When an O atom (bonded to 2 Ga and 1 Zn; 3.42 Å from the defect) at interstitial H (charge -1; as H on metal; nearest metals Ga at 1.6 Å, Zn at 2.1 Å, Ga at 3.2 Å, Zn at 3.4 Å and In at 3.7 Å) in amorphous InGaZnO4 of low density (4.75 g/cm³) is calculated with HSE06 on r2SCAN geometries (remark: such values missed their lab check; a learned potential made the glass; usually not the lowest form at this charge), the oxygen-17 quadrupolar coupling C_Q is 4.80 MHz.